1. gaseous TiF4(OH2), name: aquatetrafluorotitanium: binary-encounter-Bethe (BEB) theory on G0W0 levels//ωB97X-D3(BJ) (remark: not checked against measurements) k_ion (Maxwellian electrons, k_BT = 2 eV) 3.1e-17 m³/s, k_ion (Maxwellian electrons, k_BT = 3 eV) 5.2e-16 m³/s, k_ion (Maxwellian electrons, k_BT = 5 eV) 5.8e-15 m³/s, k_ion (Maxwellian electrons, k_BT = 10 eV) 4.5e-14 m³/s